Computed values

Calculations on Ba2CrPaS6 in P21/c with DFT-r2SCAN yield a shear modulus of elasticity of 31.4 GPa, an E of 82.2 GPa, a negative ratio of transverse to axial strain of 0.31, a volumetric mass density of 5.07 g/cc, an inverse volume compressibility of 71.7 GPa and a universal anisotropy factor A_U of 0.22.